Computed values

* Si(111), with one H on each top Si atom, ordered monolayer of the alkene C20H40 (Si-H* + R-CH=CH2 → Si-CH2CH2R*, R = octadecyl), 3.13 molecules per nm², 2 per cell: r²SCAN+rVV10 on rev-vdW-DF2 geometries (remark: not checked against measurements) reaction energy per molecule (from the uncoated surface and the gas, negative if favourable) -2.87 eV
* δ-Ni2Si(100) (axes b < a < c), Ni-terminated: cyclo[CH2CH2CH2CH2CH2]* → cyclo[CH2CH2CH2CH2CH]* + H*: harmonic transition-state theory on r²SCAN+rVV10//rev-vdW-DF2 (remark: the same calculation in rev-vdW-DF2 missed its lab check on barriers) log10 of the forward rate constant in s⁻¹ (200 °C) 4.7, log10 of the forward rate constant in s⁻¹ (300 °C) 6.0, log10 of the forward rate constant in s⁻¹ (400 °C) 6.9, log10 of the backward rate constant in s⁻¹ (300 °C, per site at unit coverages) 7.1, log10 of the reaction probability per collision from the gas (300 °C) -3.2
* gas-phase dissociative ionization e⁻ + InMe(OSiH3) → In(OSiH3)⁺ + CH3 + 2 e⁻: PBE0-D3(BJ)//ωB97X-D3(BJ) (remark: not checked against measurements) thermochemical threshold energy at 0 K 9.70 eV
* amorphous InGaZnO4 surface at a coverage of 6.9 OH per nm², surface O atom (bonded to Ga, and to Si of the adsorbate; 0.4 Å below the adsorbate-free surface's top heavy atom; one of 2 alike) beside the adsorbed product of the step O-H* + O-SiHCl2* → (O)2SiHCl* + HCl (earlier: SiHCl3 binds at O-H and loses Cl as HCl), adsorption density 0.86 nm⁻²: PBEsol ΔSCF on r²SCAN+rVV10 geometries (remark: its lab check passed, but had no case like this; one small patch, and a learned potential made the glass; the surface is metastable, as it has a lower form; the product may have lower forms) core-level O 1s binding energy (from the vacuum level of the adsorbate-free surface, calibrated to one measured line) 536.00 eV, core-level O 1s binding-energy shift (relative to the substrate's own line) 1.35 eV
* a single Pt adatom at a close-packed step of Mo(110): PBEsol energy at the step's foot relative to the terrace -0.470 eV
* cubic BAs (F-43m), Sb on B's site, charge +2: r²SCAN on-site force constant of Sb (in any direction) 20.0 eV/Å²
* amorphous InGaZnO_x (In/Ga/Zn molar ratio 1/2/1), Ga atom (bonded to 4 O; to 5 O without the defect; 2.12 Å from the defect) at an O vacancy (charge +2; the missing O was bonded to 3 Ga; nearest metals Ga at 2.0 Å, Ga at 2.1 Å, Ga at 2.2 Å, Zn at 2.7 Å and Zn at 3.1 Å): LAK on r²SCAN geometries (remark: such values missed their lab check; a learned potential made the glass; the sign means little, as η is near 1) quadrupole coupling C_Q of ⁷¹Ga 18.6 MHz
* the aqueous cleavage of the Ge-Ge bond of GeH2(GeH3)-GeH3 (a cluster model of germanium) by HF with H3O⁺, 3 further explicit waters, etchant at 1 mol/L, its parts already together, direct path with no adduct: ωB97M-V/C-PCM//B3LYP-D4 (remark: this method missed its lab check; ωB97M-V's barriers for Ge and SiGe are far above those from measured etch rates) Gibbs energy barrier at 25 °C (largest rise from the reactants or any minimum reached first) 205.2 kJ/mol, log10 of the Eyring rate per bond in s⁻¹ (25 °C, 1 mol/L of preassociated etchant) -23.2
* defect complex of an oxygen vacancy and an added nitrogen atom near the a-HfO2/a-InGaZn4O7 heterointerface, 0.9 Å into the a-InGaZn4O7 from interface 2: HSE06 (remark: one site in one model; a nearby site is lower; a lower state of another sort isn't counted; a lower structure may be missing; includes a wider rearrangement of the stack; not checked against measurements) passivation reaction energy (negative if exothermic) exchanging atoms with N2 molecules (Fermi level at mid-gap of amorphous InGaZn4O7) -2.32 eV, passivation reaction energy (negative if exothermic) from NH3, releasing 3/2 H2 (Fermi level at mid-gap of amorphous InGaZn4O7) -1.21 eV
* zircon-type ZrSiO4, As substitutional on O (As_O): DD-RSH-CAM distance from the As atom to its nearest neighbour, O (charge +5) 1.76 Å, displacement of the As atom from the lattice site (charge +5) 1.45 Å, distance from the As atom to its nearest neighbour, O (charge +3) 1.80 Å, displacement of the As atom from the lattice site (charge +3) 1.19 Å, distance from the As atom to its nearest neighbour, O (charge +1) 1.89 Å, displacement of the As atom from the lattice site (charge +1) 0.82 Å
* NH2NH on Ru(0001) precovered with 1.3 ethylbenzene molecules per nm², 1.59 nm² cell, PhEt: ethylbenzene: RPBE//rev-vdW-DF2 (remark: the same calculation in rev-vdW-DF2 missed its lab check on clean surfaces) formation energy (against NH3(g) and H2(g)) 1.43 eV
* Cu(100) with 3.9 Br per nm² on its terrace, etch step *CuBr + *Br → CuBr2(g) (the Cu is an adatom, and takes Br from the terrace), 1.01 nm² cell: RPBE//r²SCAN+rVV10 (remark: not checked against measurements) reaction energy (to the adsorbed products, before desorption) -0.23 eV